HfZrTi2O8 (Pm), neutral O vacancy (site 8 of 8), 24-atom cell | HSE06 | computed largest gap near EF: 3.598 eV | computed E_gap (HOMO-LUMO): 1.127 eV
ordered AlAs0.75P0.25 (No. 215), neutral As_i center, supercell size: 64 atoms, reference: pure elements | PBEsol | E_f: 3.22 eV
BaNiS2 (P4/nmm), (100) surface, 10.8 Å film | PBEsol | D(E) averaged from about 0.2 eV below to about 0.2 eV above EF: 0.545 states/eV per atom
Li2GaAlO4 (No. 12), (010) slab, 4.3 Å thick film | HSE06@PBE | ionisation energy: 6.67 eV
WGeSi (No. 107), neutral V_W center, supercell size: 27 atoms, reference: pure elements | revPBE (remark: doubtful: it includes the strain energy of another functional's geometry) | E_f: 1.90 eV
ordered NbAs0.5P0.5 (No. 7), (010) slab, 4.8 Å thick film | PBE | WF: 4.79 eV
Ti2HfCN2 (No. 139), (110) slab, 4.4 Å thick film | PBEsol (remark: doubtful: it includes the strain energy of another functional's geometry) | surface energy per unit area: 1.77 J m-2
Hf2NbCN2 (No. 156), neutral C_i center, supercell size: 24 atoms, reference: pure elements | PBEsol | E_f: 4.26 eV
Pd4Te7S (R3) | PBE | ρ_calc: 7.740 g/cm^3 | average nearest-neighbor distance: 2.694 Å | lattice parameter along the a axis: 9.363 Å | average distance d_avg from Te to the 4 nearest atoms: 2.784 Å | average distance d_avg from S to the 4 nearest atoms: 2.661 Å
SnSi2Ge3 (No. 156), (11-20) slab, 6.2-Å-thick slab passivated with hydrogen | LDA | ionisation energy: 4.58 eV
ordered Si0.5Sn0.375Ge0.125 (No. 215) | PET-OMat-S (machine-learned potential) | volume: 26.4 Å3/atom
VNbC2 (No. 187), N_C center, 1 out of 18 | r2SCAN (remark: doubtful: it includes the strain energy of another functional's geometry) | substitution energy E_sub: -2.23 eV
Zr2NiZnAl2 (No. 12) | PET-OMat-S (machine-learned potential) | volume: 17.0 Å3/atom
Sn2Ge2C (No. 8) | PET-MAD-S 1.6 (machine-learned potential) | modulus of rigidity (Hill average): 37.69 GPa | polycrystalline Young's modulus (Hill): 96.32 GPa | polycrystalline Poisson's ratio ν (Hill average): 0.278
ZnSnSb2 (I-42d), (110) surface, 4.5 Å film | rev-vdW-DF2 (remark: doubtful: it includes the strain energy of another functional's geometry) | surface energy per unit area: 0.48 J m-2
Cd5ZnSe3Te3 (No. 8) | SevenNet-l3i5 (machine-learned potential) | volume: 32.0 Å3/atom
hcp platinum, Au_Pt center, 1 out of 36 | r2SCAN (remark: doubtful) | D(E) averaged from about 0.4 eV below to about 0.4 eV above EF: 1.460 states/eV per atom
Zr3Ga2 (No. 127) | RPBE | computed E_gap: 0.00 eV
Hf2CoCuGe2 (No. 160), Ni_Co center, 1 out of 4 | PBEsol | lattice parameter along the a axis: 4.119 Å | cell length c: 20.18 Å | average distance from the dopant site to its 8 nearest neighbors: 2.508 Å | ΔV_atom/V_atom: 0.118 %
Al6P2As3Sb (No. 8), (010) slab, 18.2 Å thick film | r2SCAN | average nearest-neighbor distance: 2.407 Å | height difference between the highest and lowest nuclei in the film: 16.69 Å | shortest interatomic distance: 2.294 Å
HfZr2N3 (No. 12) | PET-MAD-S 1.6 (machine-learned potential) | volume: 12.0 Å3/atom
titanium orthosilicate (No. 65), (100) slab, 12.6 Å thick film | PBEsol | EA: 6.43 eV
TiVO4 (No. 113), (100) slab, 9.1 Å thick film | r²SCAN+rVV10 | computed E_gap: 0.32 eV
Ti4V4Mn4FeCo3 (No. 107) | SevenNet-0 (machine-learned potential) | vt (polycrystal): 2.420 km s⁻¹ | ΘD (elastic): 352.9 K